First-principles data

formula; symmetry; functional; calculated band gap [eV]
Ca5Mg4N6; C2/m; HSE; 3.1
Ta₄ZnMgO₁₂; Cmmm, no. 65; HSE; 4.5